Calculated properties

Within r²SCAN, RuCuZn<sub>2</sub> (space group P4/mmm) is found to have an atomic volume of 12.9 Å³ per atom.
Ba<sub>4</sub>SiSeI<sub>2</sub> (space group P2/m) was studied in r2SCAN+rVV10, where its shortest Ba–Si bond length equals 3.19 Å, its shortest Ba–Se bond length equals 3.30 Å and its shortest Ba–I bond length equals 3.63 Å.